Computed values

Crystal & Case & Method & Remark & Energy required to fully detach neutral Br without re-optimisation of any atomic positions [eV] \\
\hline
(100) silicon substrate, originally bare with buckled dimers in a p(2×2) pattern, that has taken up 1.7 × 10¹⁴ HBr/cm² & recoil ejection of Br from the surface, momentum imparted along the outward normal to the topmost atom, Br, held to the surface by 1 Br-Si bond, 1.18 nm² surface cell at 0 K & PBEsol on r2SCAN geometries & the same calculation in r2SCAN missed its lab check on differences between elements' cohesive energies & 3.83 \\